DFT results

[r²SCAN+SOC] Ga2PtIrBa (P4/nmm), (1 0 0) surface plane, slab thickness = 10.9 Å: work function = 3.43 eV
[WC] RhW (P4/mmm), (1 1 0) surface plane, slab thickness = 11.6 Å: work function = 4.31 eV
[GGA-PBEsol] IrSbAs, (001)-cut slab, about 9 Å thick, orientation given in the ordered crystal's axes, with bismuth in place of the outermost arsenic: work function = 4.44 eV
[N12] InTi4GeC2 (P-6m2), (11-20) surface plane, slab thickness = 4.6 Å: work function = 3.27 eV
[r²SCAN] ScZnSn (Pnma), (010) surface, 8.6 Å film: work function = 4.29 eV
[r²SCAN] PdCoY4 (C2/c), (0 0 1) surface plane, slab thickness = 10.2 Å: work function = 2.98 eV
[HSEsol] V2ScB6 (P6/mmm), (10-10) surface plane, slab thickness = 18.1 Å: work function = 5.65 eV
[HISS] 1T-niobium ditelluride, nanosheet, 2-layer slab: work function = 4.84 eV